DFT results

Rh(CH2CHCH2)3(ads) → Rh(CH2CHCH2)2(CH2CHCH)(ads) + H(ads) on Rh(111) at an O precoverage of 10.2 nm⁻², slab area 1.57 × 10⁻¹⁴ cm² per cell
functional: rev-vdW-DF2
carbon-hydrogen distance in the activated complex (bond being broken): 1.61 Å
modulus of the imaginary harmonic frequency of the transition structure on a rigid slab: 610 cm⁻¹
net QTAIM charge on the adsorbate in the transition state: 0.60 e
ΔZPE‡ (forward): -0.14 eV

amorphous In-Zn oxide (In:Zn = 2:1), O atom (neighbours In at 2.05 Å (which has 5 O), In at 2.13 Å (4 O), In at 2.19 Å (5 O); 3.24 Å from the defect) at an O vacancy (charge 0; the missing O was bonded to 3 In and 1 Zn; nearest metals In at 2.0 Å, In at 2.1 Å, In at 2.5 Å, Zn at 2.8 Å and In at 3.0 Å)
functional: LAK on r2SCAN geometries
remark: such values missed their lab check; a learned potential made the glass; it may ionize in a larger cell
oxygen-17 quadrupolar coupling C_Q: 3.93 MHz
electric-field-gradient (EFG) asymmetry η: 0.40

amorphous In-Ga-Zn-O (In:Ga:Zn = 1:3:6), metal with a share of the trapped electrons at an O vacancy holding one H (charge -1; with two electrons trapped on metals)
functional: LAK ΔSCF on r2SCAN geometries
remark: not checked against measurements; a learned potential made the glass; most sites may ionize in a larger cell; some sites include a lasting rearrangement of the glass; most sites are probably less stable than at charge +1
Zn 2p XPS BE shift variability between sites where the probed atom is Zn (1 SD, n = 21): 0.29 eV

bare Ge(100), with buckled dimers (p(2×2)), N atom (bonded to N and C, and to Ge of the surface) of intact adsorbed benzotriazole, coverage 0.78 per nm²
functional: HSE06 ΔSCF on r2SCAN+rVV10 geometries
remark: its lab check passed, but had no case like this; less sure, as electrons probably drifted into a level that the hole pulls down
N 1s core-level binding energy (CLBE, from the surface's pre-adsorption vacuum level, aligned to one measured peak): 405.78 eV

cubic Y2O3, Ti(Y), on Y bonded to 6 O at 2.28 Å on average, magnetization 0 μB per cell at charge +1 and 1 μB per cell at charge 0
functional: HISS
remark: this method missed its lab check
trap level Et − Ev (+/0): 3.85 eV
trap depth Ec − Et (+/0): 2.58 eV

amorphous HfO2 on an amorphous InGa3Zn2O8 substrate, O atom (bonded to 2 Ga at 1.89 to 1.96 Å, 1 In at 2.14 Å and 1 Zn at 2.22 Å; 3.6 Å from the defect's centre; 2.6 Å into the amorphous InGa3Zn2O8 from the interface) at an O vacancy with 2 N in place of 2 O beside it (charge +6; 0.5 Å into the amorphous InGa3Zn2O8 from the interface) in a stack
functional: r2SCAN ΔSCF on HSE06 geometries
remark: atoms' shifts narrowly missed their lab check; one small model of the interface; includes a wider rearrangement of the stack; an unsure alignment; atoms move off their sites; the defect has rebonded away from its first site
O 1s BE shift (reference: mean peak position inside the amorphous InGa3Zn2O8, defect absent): 1.04 eV

aqueous cleavage of the Hf-O bond of Hf(OH)3-OZr(OH)3 (a cluster model of doped or mixed HfO2) by acid hydrolysis with H3O⁺, extra explicit H2O: 3, etchant: 1 mol/L, reaction type: hydrolysis
functional: ωB97M-V/C-PCM//B3LYP-D4
remark: this method missed its lab check; the change with temperature is unreliable; a lower path may exist; the metal has fewer neighbors than in many solids, so may react far more easily than its film; the metal may hold too few waters; ωB97M-V's barriers on metals are below measured ones; forms with a further bridge, which can be much lower, were left out
base-10 logarithm of the per-bond Eyring rate in s⁻¹ at 80 °C and an etchant concentration of 1 mol L⁻¹: 1.3
base-10 logarithm of the per-bond Eyring rate in s⁻¹ at 160 °C and an etchant concentration of 1 mol L⁻¹: 3.1

amorphous Ga-Zn oxide (Ga:Zn = 5:1), Ga atom (bonded to 5 O; 3.52 Å from the defect) at an O vacancy holding one H (charge -1; as H on metal; the missing O was bonded to 2 Ga and 1 Zn; nearest metals Ga at 1.4 Å, Ga at 1.8 Å, Zn at 2.8 Å, Ga at 3.2 Å and Ga at 3.3 Å)
functional: LAK on r2SCAN geometries
remark: such values missed their lab check; a learned potential made the glass; metals trap two of the electrons
⁷¹Ga quadrupole coupling C_Q (eQV_zz/h): -14.0 MHz

α-cristobalite SiO2(101) with 4.9 single silanols per nm², band of the bend of CH bonded to two C and Hf (mixed with the C-C stretch of CH bonded to two C and Hf; the highest in wavenumber of 6 such; 2 modes per cell) at the reacting site after the step O-H* + HfCp(NMe2)3 → O-Hf(C5H5)(NMe2)2* + HNMe2, 1.6 nm² cell
functional: r2SCAN+rVV10
remark: the product may have lower forms
relative contribution of the named vibration to the band: 55 %

H/Si0.5Ge0.5(100)-(2×1) at a coverage of one H on each dimer atom, etch step (*Ge)(*Si)(*SiH)GeF + HF(g) → (*Si)(*SiH)GeF2 + *GeH (HF breaking the Ge-Ge back bond), reacting Ge with initial Ge–F 1.77 Å, Ge–Si 2.40 and 2.47 Å and Ge–Ge 2.44 Å, 2.44 Å bond cleaved, 1.22 nm² supercell
functional: RPBE//r2SCAN+rVV10
remark: r2SCAN+rVV10 missed its lab check on barriers; one random arrangement of the alloy
ΔE‡ relative to the adsorbed reactants: 1.78 eV
relative TS energy (separated reactants = 0): 1.58 eV
reverse activation barrier: 1.02 eV

monoclinic ZrO2 (P21/c), Mg on Zr's site next to a vacancy of O, charge -1, spin 1/2, on the O site with 3 Zr at a mean 2.09 Å, about C1 symmetry, nucleus: Zr with 6 O at 2.04 to 2.26 Å, with the most spin
functional: PBEsol on HSE06 geometries
remark: not checked against measurements
⁹¹Zr quadrupole coupling constant CQ: -49.1 MHz

alpha-Al2O3 (R-3c), La on Al's site next to Si on Al's site, charge 0, spin 1/2, about C1 symmetry, nucleus: Al with 6 O at 1.71 to 2.05 Å, 3.91 Å from the atom with the most spin
functional: r2SCAN on HSE06 geometries
remark: this charge is never the stable one; the isotropic part lacks core polarization
²⁷Al Fermi contact coupling A_iso: 51.1 MHz
b(²⁷Al) = (A∥ − A_iso)/2: 2.67 MHz

single H adatom on a MoTe2 monolayer
functional: r2SCAN+rVV10
nearest-neighbour distance to Mo at the saddle point for the most facile hop: 1.83 Å
saddle-point height over the outermost atom of the clean surface, lowest-energy hopping path: -0.36 Å
Bader charge at the transition state for the most favourable hop: -0.26 e
abs(ms) of the adatom from Hirshfeld partitioning, saddle point of the lowest-barrier hop: 0.02 μB

ligand exchange between MoI4 and SiH3N(CH3)2 to give Mo(N(CH3)2)I3 and SiH3I in the gas phase
functional: ωB97X-D3(BJ)
length of the reacting Mo–I bond in the first reactant: 2.53 Å
Mo-I Mayer BO (reacting bond, reactant 1): 1.28
Hirshfeld charge of Mo in the first reactant: 0.34 e
R_Si–N (reacting bond in reactant 2): 1.72 Å
Mayer bond order in reactant 2 of the Si–N bond involved in the reaction: 1.11
Hirshfeld (stockholder) charge of silicon in the second reactant: 0.34 e

tetragonal SrTiO3, Hg(Ti), charge -1, spin 1/2, about C1 symmetry, nucleus: O with 1 Ti at 1.87 Å, 1 Hg at 2.12 Å and 3 Sr at 2.54 to 3.04 Å, 2.12 Å from the atom with the most spin, mean of 2 alike
functional: DFT-HSE06
remark: this charge is never the stable one; some of the distortion may be the host's own
¹⁷O principal hyperfine coupling constant (smallest in magnitude): -31.9 MHz
principal component of A(¹⁷O) with the second-largest magnitude: -32.0 MHz
¹⁷O principal hyperfine coupling constant (largest in magnitude): -105 MHz
A_iso^core(¹⁷O): 20.7 MHz

reaction of Si(CH3)4 with CH3OH to form Si(CH3)3(OCH3) and CH4 in the gas phase
functional: ωB97M-V//ωB97X-D3(BJ)
remark: this method missed its lab check on activation energies
ΔH‡ (298 K, singlet path, vs. separated reactants): 185.0 kJ/mol

cleavage of the Ge–Si bond by aqueous OH⁻ in the Ge(SiH3)(OH)2-SiH3 cluster model of SiGe, plus 2 explicit H2O, etchant conc. 1 M, proceeding associatively
functional: ωB97M-V/C-PCM//B3LYP-D4
remark: this method missed its lab check
free energy of the pre-reaction complex with respect to the isolated reactants at 25 °C: -1.3 kJ/mol
G_rel of the Ge–O bond-forming, H-transfer transition state TS1 (25 °C, zero at separated reactants): 7.8 kJ/mol
relative Gibbs energy of intermediate 1 (adduct, 25 °C, separated reactants = 0): 4.2 kJ/mol
Gibbs free energy of TS2 (Ge–Si bond cleavage) relative to the separated reactants at 25 °C: 42.0 kJ/mol
second-intermediate free energy referenced to the free reactants (bond broken, entering group bonded to the centre, 25 °C): 37.6 kJ/mol
TS3 free energy referenced to the free reactants (H transfer, 25 °C): 49.5 kJ/mol

pseudomorphic Al0.25Ga0.75N on GaN(0001), N vacancy (charge +3; 4.1 Å into the Al0.25Ga0.75N from the interface at the N face (000-1) of GaN; nearest its centre are Al at 2.4 Å, Ga at 2.4 Å and Ga at 2.4 Å) in a stack
functional: PBEsol on HSE06 geometries
remark: atoms' shifts narrowly missed their lab check; one small model of the interface; the alloy is an ordered stand-in
defect-caused initial-state shift of the N 1s binding energy averaged over the 3 atoms 3.2 Å from the defect's center that form the 3rd highest-valued of 3 sorts there: 1.19 eV
ground-state (initial-state) N 1s binding-energy shift due to the defect, averaged over 2 atoms 3.2 Å from the defect's centre, 2nd highest in value of the 3 sorts at that distance: 1.33 eV
initial-state N 1s binding-energy shift caused by the defect (mean over 2 atoms 3.2 Å from the defect's centre, the highest in value of 3 sorts there): 1.41 eV
change in N 1s binding energy on introducing the defect (initial-state model, 2-atom average at 3.3 Å from the defect centre): 1.33 eV

H/Si(100)-(2×1) (1 ML, one H per dimer atom), Sb atom (in C4H10O2Sb; bonded to 2 O, and to Si of the surface) of the adsorbed product of the step Si-H* + Sb(OEt)3 → Si-Sb(OEt)2* + EtOH, surface coverage 0.85 nm⁻²
functional: HSE06 ΔSCF on r2SCAN+rVV10 geometries
remark: its lab check passed, but had no case like this; its calibration, in a metal, may not carry over; the product may have lower forms; less sure, as electrons probably drifted into a level that the hole pulls down
Sb 3d5/2 core-level binding energy (CLBE, from the surface's pre-adsorption vacuum level, aligned to one measured peak): 533.95 eV

(Ca, Ti)-codoped w-Al0.67Sc0.33N with Ca on 8.33% and Ti on 8.33% of cation sites, stress-free, Al24Sc16Ti4Ca4N48 SQS supercell, one configuration
functional: DFT (LDA)
longitudinal sound velocity v33^D: 7.72 km s⁻¹

reaction Zr(CH3NCH2)(N(CH3)2)2(Cp)* → Zr(N(CH3)2)2(Cp)* + CH3NCH2* on Al-terminated D023-ZrAl3(110)
functional: rev-vdW-DF2
zirconium-nitrogen distance in the activated complex (bond being broken): 3.27 Å
modulus of the imaginary harmonic frequency of the transition structure on a rigid slab: 37 cm⁻¹
net QTAIM charge on the adsorbate in the transition state: -1.77 e
ΔZPE‡ (forward): -0.04 eV

amorphous In-Ga-Zn-O (In:Ga:Zn = 2:3:1), O atom (of a hydroxyl; neighbours Zn at 2.08 Å (which has 5 O), In at 2.23 Å (6 O), In at 2.28 Å (7 O); H at 0.973 Å; 0.97 Å from the defect) at interstitial H (charge +1; as a hydroxyl; nearest metals Zn at 2.5 Å, In at 2.7 Å, Zn at 2.7 Å, In at 2.8 Å and Ga at 3.1 Å)
functional: r2SCAN with a full core hole
remark: such values missed their lab check; a learned potential made the glass; includes a lasting rearrangement of the glass
O K-edge NEXAFS onset shift referenced to the same atom without the defect: 1.78 eV
defect-induced shift of the same atom's O K-edge absorption centroid: 0.82 eV

pristine Al(111), C atom (in C4H10AlO; bonded to 3 H and C; one of 2 alike) of the adsorbed product of the step AlMe2(OiPr) → AlMe(OiPr)* + Me*, surface coverage 0.91 nm⁻²
functional: r2SCAN on r2SCAN+rVV10 geometries
remark: the product may have lower forms
ground-state q_Bader(C): -0.04 e

(0001)-oriented wurtzite ZnO between short-circuited (110)-oriented NiAl electrodes, 8 cation planes thick, CsCl-type NiAl strained to fit the film, abrupt single-domain model, at the interface that the polarization points away from
functional: r2SCAN+rVV10
remark: not checked against measurements
density of atomic contacts across the interface between film-side Zn and electrode-side Al: 2.2 per nm²
d_min(Zn_film–Al_electrode): 2.79 Å
mean separation of film Zn and electrode Al atoms in contact across the interface: 2.79 Å

SiH2Cl2(a) → SiH2Cl(a) + Cl(a) on Si-terminated NbSi2(10-12) predosed to a coverage of 6.5 Br atoms/nm², slab area 1.53 × 10⁻¹⁴ cm² per cell
functional: harmonic transition-state theory on rev-vdW-DF2
remark: this method missed its lab check on clean surfaces' barriers; the surface itself rearranges; the layer rearranges into a higher form than its reference, and a lower one may exist; only an estimate, as no saddle converged
log10 of the backward rate constant in site⁻¹ s⁻¹ at 300 °C and unit coverages: 5.7
log10 of the probability of reaction per impinging gas molecule at 300 °C, provided the layer does not block it: -11.9

Sc(acac)3 adsorbed on Al/Sc-terminated Al3Sc(111) precovered with 4.9 CH3 per nm², 2.03 nm² cell, acac: acetylacetonate
functional: rev-vdW-DF2
remark: this method missed its lab check on clean surfaces; it binds differently on the clean surface
ΔE_ads relative to the clean surface (positive = weaker adsorption): 1.46 eV

non-crystalline Ga-Zn oxide of metal composition Ga:Zn = 2:1, Ga atom (bonded to 4 O; 2.37 Å from the defect) at interstitial H (charge +1; as a hydroxyl; nearest metals Ga at 2.4 Å, Zn at 2.5 Å, Ga at 2.5 Å, Ga at 2.6 Å and Zn at 3.3 Å)
functional: DFT-r2SCAN
remark: not checked against measurements; a learned potential made the glass; without the cell's charged background, about 0.2 eV higher per unit of positive charge; with the core hole its sign may differ
initial-state Ga 1s binding energy relative to the average for gallium in the defect-free film: 0.35 eV
Ga 1s BE shift (initial state only, same atom, defective minus pristine): 0.61 eV

2H-AlN, H(i)–Be(Al) complex, spin state with total moment 1 μB for defect charge -1 and 0 μB for defect charge -2
functional: DD-r2SCAN
remark: one charge is never the lowest (negative U); the pair isn't bound at some charges
trap level Et − Ev (−/2−): 3.43 eV
trap depth Ec − Et (−/2−): 3.22 eV

interstitial H in amorphous InGaZnO4 of low density (4.75 g/cm³), 168-atom sample no. 4
functional: HSE06 + transition-state theory with r2SCAN prefactors
remark: a learned potential made the glass; the activation energy is too high, to judge by measurements
activation energy of the defect's diffusivity at charge +1, 100 to 400 °C: 1.06 eV
base-10 logarithm of the diffusivity prefactor D0 in cm²/s in the +1 charge state, 100–400 °C: -1.7

substitutional P on the Si site with added H near the SiO2/4H-SiC{0001} interface, interface 1 (SiO2 on the silicon face, (0001), of 4H-SiC), 5.8 Å into the 4H-SiC
functional: DFT-r2SCAN
remark: one site in one model; the passivant doesn't stay bonded at the defect; not checked against measurements
H binding energy, interstitial reference 7.0 Å into the 4H-SiC (positive = bound), p-type limit with EF at the 4H-SiC VBM: -0.38 eV
ΔEb (positive if bound) with respect to H_i 7.0 Å deep in the 4H-SiC, EF at midgap(4H-SiC): 0.24 eV
energy gained by moving H from an interstitial site 7.0 Å into 4H-SiC to the bound site, EF at the conduction-band edge of 4H-SiC: 0.42 eV

amorphous In-Ga-Zn-O (In:Ga:Zn = 10:1:1), In atom (bonded to 6 O at 2.08 to 2.44 Å), undefected host, quenched structure no. 7
functional: r2SCAN with semicore states
remark: such values missed their lab check, which had only other elements; a learned potential made the glass
¹¹⁵In NMR quadrupolar coupling parameter C_Q: -243 MHz

GaAlAs2 (P-4m2) with Cd on 3.12% of the Ga sites (3.4×10²⁰ cm⁻³), ordered alloy, periodic array of neutral dopants, at the undoped r2SCAN lattice, no spin-orbit coupling
functional: LAK on r2SCAN geometries
remark: not checked against measurements
zone-folding-corrected Fermi velocity ratio vF(doped)/vF(undoped band): 0.88
band-unfolding weight on the Fermi surface: 75 %
Cd character of the band at the Fermi surface: 4.7 %
contribution of the replaced host atom to the band at the Fermi surface before doping: 0.5 %